First-principles data

| Compound | Space group | Case | Method | Remark | Result |
|---|---|---|---|---|---|
| amorphous gallium zinc oxide with an atomic Ga:Zn ratio of 1:1 | - | O atom (bonded to 2 Ga and 2 Zn; 2.71 Å from the defect) at interstitial H (charge -1; as H on metal; nearest metals Zn at 1.6 Å, Ga at 2.2 Å, Ga at 2.4 Å, Ga at 2.9 Å and Ga at 3.0 Å) | DFT (r2SCAN) | not checked against measurements; a learned potential made the glass; usually not the lowest form at this charge; without the cell's charged background, about 0.2 eV higher per unit of positive charge; with the core hole its sign may differ | O 1s BE shift (initial state only) vs. mean O BE of the defect-free film 0.47 eV; initial-state O 1s core-level shift (CLS) from the same atom's binding energy in the pristine structure -0.23 eV |
| Cu(111) with adsorbed CCHCHCHCC | - | - | rev-vdW-DF2 | this method missed its lab check | E<sub>f</sub> (vs. CH<sub>4</sub>(g), H<sub>2</sub>(g)) 9.45 eV |
| a-InGaZnO<sub>4</sub>:H_i | - | -1 charge state, OH with O bonded to Ga×2 (1.89/1.92 Å), d(H···O) = 1.57 Å to the next O | DFT (r2SCAN) | a learned potential made the glass; this method's wavenumbers just missed their lab check | O-H stretching vibration wavenumber without anharmonic correction 2931 cm^-1; O–H distance 1.003 Å; net Bader charge of H 0.62 e |
| *SiF<sub>3</sub>N(CH<sub>3</sub>)<sub>2</sub> → *SiF<sub>2</sub>N(CH<sub>3</sub>)<sub>2</sub> + *F on the Ni/Si-terminated NiSi(111) facet | - | - | harmonic transition-state theory on r2SCAN+rVV10//rev-vdW-DF2 | the same calculation in rev-vdW-DF2 missed its lab check on barriers; the saddle is mainly another motion than the bond's breaking | log10(k<sub>f</sub>/s⁻¹) at 200 °C 6.0; log10(k<sub>f</sub>/s⁻¹) at 300 °C 7.0; log10(k<sub>f</sub>/s⁻¹) at 400 °C 7.7; log10 of the site-normalized backward rate constant in s⁻¹ at unit coverages, 300 °C -4.7; log10 of the probability of reaction per surface impingement from the gas at 300 °C -3.9 |
| gas-phase reaction SiH3Cl → SiH2 + HCl | - | - | transition-state theory on CCSD(T)//ωB97M-V | not checked against measurements; the saddle lies below the separated products | log10 of the high-pressure-limit rate constant in s⁻¹ at 200 °C -19.9; log10 of the high-pressure-limit rate constant in s⁻¹ at 300 °C -13.9; log10 of the high-pressure-limit rate constant in s⁻¹ at 400 °C -9.7 |
| otherwise H-saturated Si(001)(2×1) containing rebonded SB steps | - | reaction BH2* + H* → BH* + H2(g) (elimination from an adsorbed fragment; the group's H leaves with the other site's H) at two neighbouring rebonded atoms at a step's foot (Si-BH2 and Si-H), 4.73 nm² supercell | r2SCAN+rVV10 | not checked against measurements; the initial surface has a lower form; the surface rearranged as it relaxed | reaction energy to separated products at the most favorable site found 0.86 eV |
| monoclinic HfO<sub>2</sub> | P2<sub>1</sub>/c | S incorporated on the O sublattice, 4e Wyckoff site with mixed coordination by hafnium (3) and oxygen (1), ⟨d⟩ = 2.19 Å over all neighbours | r2SCAN with HSE06 band edges | a further charge may be stable | max. stable charge state q 6 e |
| OH-terminated amorphous Al<sub>2</sub>O<sub>3</sub> (7.2 OH nm⁻²) | - | reaction O-H* + CoCp(CO)2 → O-Co(CO)2* + CpH (CoCp(CO)2 = dicarbonyl(cyclopentadienyl)cobalt), surface cell area 1.11 nm² | r2SCAN+rVV10 | not checked against measurements; one patch of a glass that a learned potential made; the slab has a lower form | ΔE<sub>r</sub> for forming the adsorbed products from the non-interacting reactants -0.27 eV; reaction energy including product desorption, relative to the separated reactants 0.28 eV; energy of desorption of the volatile product 0.55 eV |
| perovskite SrZrO3 | - | (110) film at +2% biaxial strain, space group Pnma | HSE06 on r2SCAN+rVV10 geometries | not checked against measurements | calculated band gap 5.19 eV |
| NH<sub>2</sub>(ads) on Si-terminated MoSi<sub>2</sub>(112), tetragonal phase | - | - | optB88-vdW//rev-vdW-DF2 | the same calculation in rev-vdW-DF2 missed its lab check | E<sub>f</sub> (vs. NH<sub>3</sub>(g), H<sub>2</sub>(g)) -1.05 eV |
| antipolar orthorhombic HfO<sub>2</sub> (space group Pbca) in which gadolinium and titanium substitute for 6.25% and 3.12% of the cations, respectively, and 1.56% of the oxygen sites are left empty to compensate | - | unstressed, disorder represented by a single Hf<sub>29</sub>Gd<sub>2</sub>TiO<sub>63</sub> quasirandom cell | HSE06 on r2SCAN+rVV10 geometries | not checked against measurements | ΔE vs. Pca2_1 -9.9 meV per formula unit |
| Si(CH<sub>3</sub>)<sub>3</sub>(N(C(CH<sub>3</sub>)(NCH<sub>3</sub>))(CH<sub>3</sub>))* on Ir(111) | - | - | rev-vdW-DF2 | - | ZPE change on adsorption 0.04 eV; q<sub>Bader</sub>(ads) -0.14 e; work-function difference between the surface with and without the adsorbate, one adsorbate per 1.61 nm² -1.31 eV; highest unscaled harmonic adsorbate frequency ω<sub>max</sub> 3060 cm^-1 |